DFT results

When Cd2TiSnO6 (R3) is calculated with DFT (LDA), the bulk modulus K is 162 GPa.
When orthorhombic GaCrS2Br2 (Pmm2, orthorhombic) is calculated with rev-vdW-DF2, the bulk modulus K is 29 GPa.
We ran PET-OMat-S (machine-learned potential) on monoclinic Ge6SiC3 (Cm, monoclinic) and found that its bulk modulus K is 113 GPa.
We ran PET-OMat-S (machine-learned potential) on monoclinic Ga4In2P3As3 (Cm, monoclinic) and found that its bulk modulus K is 61 GPa.
We ran DFT-PBE on cubic Mg5Li3 (Im-3m, cubic) and found that its bulk modulus K is 27 GPa.
We ran DFT-r2SCAN on monoclinic ordered Sn0.25Si0.75 (C2/m, monoclinic) and found that its bulk modulus K is 79 GPa.
We ran Stillinger-Weber (force field) on Cd3HgTe4 (P-43m) and found that its bulk modulus K is 43 GPa.
We ran DFT-PBEsol on SnPbTe2 (P4/mmm) and found that its bulk modulus K is 48 GPa.
When Ti4NbN5 (R-3m) is calculated with GFN1-xTB (tight binding), the bulk modulus K is 234 GPa.
When H2ZnO2 (P-3m1) is calculated with PBE+D3(BJ), the bulk modulus K is 58 GPa.
When trigonal GaNaSSe (P3m1, trigonal) is calculated with DFT-PBE, the bulk modulus K is 49 GPa.
We ran DFT-PBEsol on BPS4 (I-4) and found that its bulk modulus K is 39 GPa.
When Hg2Zn2Se2TeS (R3m) is calculated with DFT-PBE, the bulk modulus K is 46 GPa.
We ran PET-OMat-S (machine-learned potential) on trigonal GaIn5P6 (P3m1, trigonal) and found that its bulk modulus K is 60 GPa.
We ran DFT-PBE on tetragonal Sc4YN5 (I4/m, tetragonal) and found that its bulk modulus K is 187 GPa.
We ran DFT-PBE on tetragonal Ca2BaNSb (P4/mmm, tetragonal) and found that its bulk modulus K is 48 GPa.